First-principles data

r2SCAN + Landauer transport run on Ru at the Σ13 (320)[001] symmetric tilt grain boundary in fcc Cu, substituting for Cu, 1.45 solute atoms per nm² (remark: this method missed its lab check on pure metals' clean boundaries; what a magnetic solute adds depends strongly on the functional; the functionals differ on the solute's moment; may not be converged) finished: AR_↑ = 0.433 fΩ m², spin-down areal resistance = 0.745 fΩ m²